{"formula": "zinc iron oxide (ZnFe2O4)", "sg": "P3m1, no. 156", "xc": "r2SCAN+U", "basal-plane hole effective mass [m0]": 4.2}
{"formula": "strontium lead bromide (SrPb2Br6)", "sg": "R-3m, no. 166", "xc": "r2SCAN+rVV10", "basal-plane hole effective mass [m0]": 1.4}
{"formula": "C20H32MnN6O12", "sg": "P-1, no. 2", "xc": "r2SCAN+rVV10", "[1−10] hole mass [m0]": 9.0}
{"formula": "barium scandium phosphide (Ba3ScP3)", "sg": "Pnma, no. 62", "xc": "r2SCAN+rVV10", "hole effective mass along [010] [m0]": 2.3, "m*_h,∥c [m0]": 3.0, "hole effective mass along the a axis [m0]": 3.2}
{"formula": "Na2CuSi4O10", "sg": "P-1, no. 2", "xc": "r2SCAN", "m_h at 2° to [100] [m0]": 16, "hole effective mass m_h* at 8° from [001] [m0]": 49}
{"formula": "BaAsS2", "sg": "P21/c, no. 14", "xc": "r2SCAN+rVV10", "m_h at 5° to [100] [m0]": 0.59, "hole effective mass at 5° from the normal to the ab plane [m0]": 2.6, "hole effective mass along [010] [m0]": 7.6}
{"formula": "YAsO3", "sg": "P21/m, no. 11", "xc": "r2SCAN", "hole effective mass along the a axis [m0]": 0.56, "effective hole mass along the ab-plane normal [m0]": 2.9, "hole effective mass along [010] [m0]": 7.0}
{"formula": "Cd(C4H3N2Cl)2(SCN)2", "sg": "P-1", "xc": "r2SCAN+rVV10", "m_h at 6° to [100] [m0]": 2.3, "effective mass of holes at 10° to the ac-plane normal [m0]": 23}
{"formula": "strontium indium aluminum oxide (Sr2InAlO5)", "sg": "Cmc21, no. 36", "xc": "r2SCAN", "hole effective mass along the a axis [m0]": 4.3, "m*_h,∥c [m0]": 6.6, "hole effective mass along [010] [m0]": 13}
{"formula": "lanthanum iron bromide (LaFe2Br8)", "sg": "Cm, no. 8", "xc": "r2SCAN+U+rVV10", "m*_h,∥c [m0]": 10, "hole effective mass along [010] [m0]": 16}
{"formula": "calcium lanthanum silver telluride (CaLaAgTe3)", "sg": "P21/m, no. 11", "xc": "r2SCAN+rVV10", "hole effective mass along [010] [m0]": 0.24, "m_h at 5° to [100] [m0]": 1.9, "hole effective mass at 5° from the normal to the ab plane [m0]": 16}
{"formula": "Li2ScNpTe4", "sg": "P2/m", "xc": "r2SCAN+rVV10", "hole effective mass along [010] [m0]": 0.18, "m_h* (7° from a*) [m0]": 1.4, "hole effective mass m_h* at 7° from [001] [m0]": 6.4}
{"formula": "Li2VF6", "sg": "P42/mnm", "xc": "r2SCAN+U", "m*_h,∥c [m0]": 36}
{"formula": "C12H20Si2", "sg": "C2221", "xc": "r2SCAN+rVV10", "hole effective mass along [010] [m0]": 6.3, "m*_h,∥c [m0]": 17, "hole effective mass along the a axis [m0]": 19}
{"formula": "RbBaAsS4", "sg": "P21/m", "xc": "r2SCAN+rVV10", "hole effective mass along [010] [m0]": 0.38, "m_h at 3° to [100] [m0]": 5.3, "hole effective mass at 3° from the normal to the ab plane [m0]": 27}
{"formula": "MoSi2-type OsAl2", "xc": "r2SCAN", "basal-plane hole effective mass [m0]": 0.38, "m*_h,∥c [m0]": 0.14}
{"formula": "InGeF3", "sg": "Cm, no. 8", "xc": "r2SCAN+rVV10", "m_h at 6° to [100] [m0]": 0.45, "hole effective mass at 6° from the normal to the ab plane [m0]": 1.2, "hole effective mass along [010] [m0]": 3.1}
{"formula": "CsTbP4O12", "sg": "P21, no. 4", "xc": "r2SCAN", "hole effective mass along [010] [m0]": 6.2, "m_h at 4° to [100] [m0]": 18}
{"formula": "NiIrSbO6", "sg": "P42nm, no. 102", "xc": "r2SCAN+U", "basal-plane hole effective mass [m0]": 6.9, "m*_h,∥c [m0]": 6.4}
{"formula": "calcium indium fluoride (CaInF5)", "sg": "Immm, no. 71", "xc": "r2SCAN", "m*_h,∥c [m0]": 1.8, "hole effective mass along [010] [m0]": 1.9, "hole effective mass along the a axis [m0]": 26}
{"formula": "manganese vanadium fluoride (Mn2VF8)", "sg": "I-42m, no. 121", "xc": "r2SCAN+U", "basal-plane hole effective mass [m0]": 2.6, "m*_h,∥c [m0]": 9.3}
{"formula": "GeOSe", "sg": "C2, no. 5", "xc": "r2SCAN+rVV10", "hole effective mass at 7° from the normal to the ab plane [m0]": 0.94, "hole effective mass along [010] [m0]": 1.5, "m_h at 7° to [100] [m0]": 2.5}
{"formula": "lithium bismuth sulfide (Li3BiS3)", "sg": "R-3, no. 148", "xc": "r2SCAN", "basal-plane hole effective mass [m0]": 1.4, "m*_h,∥c [m0]": 1.2}
{"formula": "SnGeS3", "sg": "P21/c, no. 14", "xc": "r2SCAN+rVV10", "hole effective mass along [010] [m0]": 0.36, "hole effective mass m_h* at 2° from [001] [m0]": 1.2, "m_h* (2° from a*) [m0]": 1.6}
{"formula": "Sm3CuSiS7", "sg": "P63", "xc": "r2SCAN", "basal-plane hole effective mass [m0]": 1.3, "m*_h,∥c [m0]": 5.2}
{"formula": "Gd4ZrO4Se4", "sg": "C2/m", "xc": "r2SCAN", "m_h* (17° from a*) [m0]": 0.85, "hole effective mass along [010] [m0]": 2.8, "hole effective mass m_h* at 17° from [001] [m0]": 5.1}
{"formula": "Ba2As2Te5", "sg": "P21, no. 4", "xc": "r2SCAN+rVV10", "hole effective mass m_h* at 3° from [001] [m0]": 0.73, "m_h* (3° from a*) [m0]": 0.93, "hole effective mass along [010] [m0]": 4.3}
{"formula": "samarium zirconium fluoride (SmZrF7)", "sg": "P21/c, no. 14", "xc": "r2SCAN", "hole effective mass along [010] [m0]": 10}
{"formula": "francium mercury fluoride (Fr2HgF4)", "sg": "I4/mmm, no. 139", "xc": "r2SCAN", "basal-plane hole effective mass [m0]": 1.1}
{"formula": "rubidium yttrium copper fluoride (Rb2YCu3F12)", "sg": "C2, no. 5", "xc": "r2SCAN", "hole effective mass at 27° from the normal to the ab plane [m0]": 3.8, "hole effective mass along [010] [m0]": 13}
{"formula": "CaMg2(SO4)3", "sg": "P63/m, no. 176", "xc": "r2SCAN", "basal-plane hole effective mass [m0]": 26, "m*_h,∥c [m0]": 12}
{"formula": "Ba2BS6", "sg": "P21/c, no. 14", "xc": "r2SCAN+rVV10", "hole effective mass m_h* at 5° from [001] [m0]": 3.6, "hole effective mass along [010] [m0]": 7.3, "m_h* (5° from a*) [m0]": 8.5}